Computed values

With HSE06 on r2SCAN geometries, we obtain for an O atom (bonded to 1 In and 3 Zn at 1.93 to 2.31 Å) in a-InGaZnO4 (low density, 5.53 g/cc) (quenched structure 5, no defects) (remark: such values missed their lab check; a learned potential made the glass) an oxygen-17 quadrupolar coupling C_Q of 2.81 MHz.
With r2SCAN, we obtain for an O atom (bonded to 3 Ga at 1.83 to 2.06 Å) in amorphous In-Ga-O with In:Ga = 1:2 (quenched structure 1, no defects) (remark: such values missed their lab check; a learned potential made the glass) an oxygen-17 quadrupolar coupling C_Q of 4.35 MHz and an EFG asymmetry parameter η of 0.63.
Calculations on an O atom (bonded to 1 In and 3 Zn; 2.70 Å from the defect) at an O vacancy holding one H (charge -1; as H on metal; the missing O was bonded to 1 Ga and 3 Zn; nearest metals Ga at 1.7 Å, Zn at 2.0 Å, Zn at 2.5 Å, Zn at 2.6 Å and Zn at 3.3 Å) in amorphous phase of In-Ga-Zn-O with 1:1:4 cation stoichiometry with LAK on r2SCAN geometries (remark: such values missed their lab check; a learned potential made the glass; it may ionize in a larger cell; metals trap two of the electrons, and in HSE06 such forms are almost never as stable as charge +1; includes a lasting rearrangement of the glass) yield an oxygen-17 quadrupolar coupling C_Q of 4.08 MHz.
With r2SCAN, we obtain for an O atom (bonded to 1 In, 1 Ga and 1 Zn at 1.82 to 2.04 Å) in amorphous phase of In-Ga-Zn-O with 1:1:2 cation stoichiometry (quenched structure 5, no defects) (remark: such values missed their lab check; a learned potential made the glass) an oxygen-17 quadrupolar coupling C_Q of 5.34 MHz and an EFG asymmetry parameter η of 0.57.